Simulation summary

Task: estimate the r2SCAN on r2SCAN+rVV10 geometries result for a surface Ga atom (bonded to 3 As, and to O of the adsorbate; 0.5 Å below the adsorbate-free surface's top heavy atom) beside intact adsorbed H2O2 on bare GaAs(110) (coverage 0.74 per nm²) (remark: at best metastable, as a reacted form is lower).
Answer: ground-state QTAIM charge of Ga 0.83 e and final-state partial charge on Ga from Bader analysis, including the charge of the core hole 0.79 e